{"compound": "Ge-substituted Pca2₁ Hf0.75Zr0.25O2, 6.25% of cation sites", "system": "σ = 0, single SQS configuration, Hf23Zr7Ge2O64", "method": "r2SCAN", "remark": "not checked against measurements", "calculated band gap (counting any defect levels) [eV]": 4.49}
{"compound": "zb-GaN with 2.08% P on the anion sublattice", "system": "Ga48PN47 supercell, cell shape and volume relaxed to zero stress", "method": "HSE06 on r2SCAN+rVV10 geometries", "remark": "this method missed its lab check", "calculated band gap (counting any defect levels) [eV]": 2.83}
{"compound": "antipolar o-HfO2 (Pbca) with 3.12% anion-site N doping compensated by V_O on 1.56% of O sites", "system": "pseudomorphic to the polar phase's (111) plane biaxially strained by -2%, adopting its own minimum-energy orientation, Hf32O61N2 cell", "method": "HSE06 on r2SCAN+rVV10 geometries", "remark": "not checked against measurements", "calculated band gap (counting any defect levels) [eV]": 4.60}
{"compound": "beryllium-doped HfO2 in the polar Pca2_1 phase, Be on 3.12% of cation sites with compensating V_O on 1.56% of O sites", "system": "0% biaxially strained (111) film, disorder represented by a single Hf31BeO63 SQS, concerted polarization flip along the tetragonal pathway", "method": "HSE06 on r2SCAN+rVV10 geometries", "remark": "the tetragonal structure is distorted", "calculated band gap (at the transition state) [eV]": 6.03}
{"compound": "layered hexagonal (held flat) AlN with Y on 16.7% of the cation sites, with the dopants filling whole columns along c", "system": "stress-free, Al40Y8N48 cell", "method": "r2SCAN+rVV10", "remark": "the same calculation in HSE06 missed its lab check", "calculated band gap (counting any defect levels) [eV]": 2.02}
{"compound": "wz-BeO with a cation-site Zn concentration of 25%", "system": "σ = 0, single SQS configuration, Be36Zn12O48", "method": "HSE06", "remark": "this method missed its lab check", "calculated band gap (counting any defect levels) [eV]": 5.94}
{"compound": "tetragonal (P42/nmc) HfO2 with Ag on 6.25% of the cation sites and compensating vacancies on 4.69% of the O sites", "system": "stress-free, one quasi-random Hf30Ag2O61 cell", "method": "HSE06 on r2SCAN+rVV10 geometries", "remark": "not checked against measurements; the tetragonal cell is distorted, and is tetragonal only on average", "calculated band gap (counting any defect levels) [eV]": 4.34}
{"compound": "scandium-doped Hf0.75Zr0.25O2 in the polar Pca2_1 phase, Sc on 6.25% of cation sites with compensating V_O on 1.56% of O sites", "system": "zero stress, single Hf23Zr7Sc2O63 SQS, lowest-energy unconstrained switching path found, 32 f.u. reversed", "method": "HSE06 on r2SCAN+rVV10 geometries", "calculated band gap (at the transition state) [eV]": 5.11}
{"compound": "wurtzite AlN with Hf on 6.25% of the cation sites and compensating vacancies on 2.08% of the cation sites", "system": "(0001) film at -3% biaxial strain, one quasi-random Al44Hf3N48 cell, uniform polarization reversal through the layered hexagonal structure", "method": "HSE06 on r2SCAN+rVV10 geometries", "calculated band gap (at the transition state) [eV]": 4.03}
{"compound": "cubic rocksalt (B1) AlN with calcium and tin substituting 12.5% and 12.5% of the cations, respectively", "system": "σ = 0, single SQS configuration, Al36Ca6Sn6N48", "method": "HSE06 on r2SCAN+rVV10 geometries", "remark": "this method missed its lab check", "calculated band gap (counting any defect levels) [eV]": 3.46}
{"compound": "cubic zinc-blende GaN with 16.7% of the cations substituted by Sr and 16.7% by Hf", "system": "σ = 0, single SQS configuration, Ga32Sr8Hf8N48", "method": "PBEsol", "remark": "the same calculation in HSE06 missed its lab check", "calculated band gap (counting any defect levels) [eV]": 1.19}
{"compound": "cubic zinc-blende AlN with 25% of the cations substituted by Be and 25% by Zr", "system": "σ = 0, single SQS configuration, Al24Be12Zr12N48", "method": "HSE06 on r2SCAN+rVV10 geometries", "remark": "this method missed its lab check", "calculated band gap (counting any defect levels) [eV]": 2.99}